Simulation summary

The removal of one surface atom as SiF4(g) on rearranged form of amorphous Si3N4 with F and NH, after replacing 5.2 N per nm² by 3 F each (1.16 nm² cell) was studied in HSE06//r²SCAN+rVV10 (remark: not checked against measurements; a rebuilt layer, which a real surface needn't reach; an upper bound; one patch of a glass that a learned potential made), where its removal energy at the easiest site found, with any ligands taken from the surface equals 1.95 eV.
Within HSE06//r²SCAN+rVV10, the removal of one surface atom as TiBr4(g) on clean TiO2-terminated tetragonal SrTiO3(001) surface after substitution of 2.5 O nm⁻² by 2 Br each (1.21 nm² cell) (remark: not checked against measurements; a rebuilt layer, which a real surface needn't reach; an upper bound) is found to have a removal energy at the easiest site found, with any ligands taken from the surface of 3.93 eV.
The removal of one surface atom as GeBr(g) on H-terminated Ge(110) (one H per top Ge atom) with 0.7 H per nm² replaced by Br (1.36 nm² cell) was studied in rev-vdW-DF2//r²SCAN+rVV10 (remark: not checked against measurements; an upper bound), where its removal energy at the easiest site found, with any ligands taken from the surface equals 3.91 eV.
Within r²SCAN+rVV10, the removal of one surface atom as H2O(g) on HBr-dosed m-WO3(001), initially clean, at an uptake of 2.8 HBr nm⁻² (1.08 nm² cell) (remark: not checked against measurements; an upper bound) is found to have a removal energy at the easiest site found, with any ligands taken from the surface of 1.30 eV.
The removal of one surface atom as CI4(g) on 4H-SiC(0001) (top Si atoms each bonded to one H) after replacing 9.2 H/nm² with I (0.98 nm² cell) was studied in HSE06//r²SCAN+rVV10 (remark: not checked against measurements; a rebuilt layer, which a real surface needn't reach; an upper bound; on the hexagonally stacked one of this polytype's two terraces), where its removal energy at the easiest site found, with any ligands taken from the surface equals 5.89 eV.
Within rev-vdW-DF2//r²SCAN+rVV10, the removal of one surface atom as Rh(g) on bare Rh(100) following fluorine adsorption, 3.5 × 10¹⁴ cm⁻² F added (1.15 nm² cell) (remark: not checked against measurements; an upper bound) is found to have a removal energy at the easiest site found, with any ligands taken from the surface of 6.84 eV.
Within RPBE//r²SCAN+rVV10, the removal of one surface atom as HfF4(g) on surface-aminated monoclinic HfO2(001) with 3.8 × 10¹⁴ bridging NH2/cm² and 3.8 × 10¹⁴ bridging OH/cm², after adsorption of 5.7 × 10¹⁴ HF/cm² (1.05 nm² cell) (remark: not checked against measurements; a rebuilt layer, which a real surface needn't reach; an upper bound; the starting surface has a lower form) is found to have a removal energy at the easiest site found, with any ligands taken from the surface of 3.11 eV.
Within RPBE//r²SCAN+rVV10, the removal of one surface atom as SiBr2(g) on HBr/Si(111)-(2×2) (adatoms plus rest atoms) at 3.9 HBr nm⁻², from the clean surface (1.53 nm² cell) (remark: not checked against measurements; a rebuilt layer, which a real surface needn't reach; an upper bound) is found to have a removal energy at the easiest site found, with any ligands taken from the surface of 2.96 eV.